First-principles data

formula	space group	case	theory	result	experimental value
CoGaGe (010)	Pnma	non-spin-polarized	r²SCAN	surface energy 1.1 J/m²	-
(NH4)2(HSO4)(H2PO4)	P21	-	r2SCAN+rVV10	crystal density 1.89 g cm⁻³; formation energy with respect to competing phases 8 meV per atom; cohesive energy of the solid 3.98 eV/atom	-
Mn$_3$Ga$_2$Al$_2$ (001)	I4/mmm	-	r²SCAN	workfunction 4.5 eV	-
CaCu$_2$O$_4$	I4$_1$/a	-	HSE06	calculated energy band gap 2.3 eV	-
Y$_3$NTe$_3$	P2$_1$/c	-	diffusion Monte Carlo on cohesion (with LDA's fixed nodes, against r2SCAN+rVV10)	DMC correction to the cohesive energy 0.01 eV/atom	-
InAlO$_3$	R3c	-	r²SCAN	modulus of rigidity (G) 108 GPa; tensile modulus 273 GPa	-
RbGeICl2	Cm	-	r2SCAN+rVV10	calculated direct gap E$_g$^dir 1.02 eV	-
CuMg2InSe4	Cm	-	r²SCAN	modulus of rigidity (G) 19 GPa; tensile modulus 51 GPa	-
CaYRuH$_6$	F$\bar{4}$3m	-	r²SCAN	bulk modulus B 77 GPa	-
CsBiO$_2$	C2/c	-	HSE06	calculated direct gap E$_g$^dir 3.35 eV	-
AgCuGa$_2$Se$_4$	I$\bar{4}$2m	-	HSE06	formation energy -0.6 eV/atom	-
Cr$_2$Rh$_3$ (105)	I4/mmm	-	r²SCAN	workfunction 4.6 eV	-
OsAl	Pm$\bar{3}$m	-	r²SCAN	bulk modulus B 256 GPa	-
ScNiSi$_3$ (111)	Cmmm	non-spin-polarized	r²SCAN	workfunction 4.2 eV	-
CuBSeS	Cc	-	r²SCAN	volume per atom 15 Å³ per atom	-
CuRuO4	Pnc2	-	HSE06	formation energy -0.6 eV/atom	-
ordered Ga$_{0.25}$Al$_{1.75}$O$_3$	R$\bar{3}$	-	r²SCAN	modulus of rigidity (G) 155 GPa; tensile modulus 386 GPa	-
Cs2Bi2O5	Imma	-	r2SCAN+rVV10	magnetic moment per atom 0.0 μB/atom	-
Ca$_2$IrGe$_2$	C2/m	-	r²SCAN	crystal density 6.47 g cm⁻³; formation energy with respect to competing phases -1 meV per atom; cohesive energy of the solid 4.57 eV/atom; DOS at the Fermi level 0.35 per eV per atom	-
Li$_3$BiO$_4$	P2/c	-	r²SCAN	formation energy -1.7 eV/atom	-
X2-yttrium monosilicate	C2/c	-	r²SCAN	bulk modulus B 99 GPa	bulk modulus = 108 GPa (X2, ceramic)
Th2TiAl3	R-3m	(11-20) surface	r²SCAN	surface energy 1.5 J/m²	-
FeAsO$_3$ (001)	Pnma	-	r²SCAN	surface energy 0.0 J/m²	-
Ca2ZnSn3	P63/mmc	(10-14) surface	r²SCAN	surface energy 0.7 J/m²	-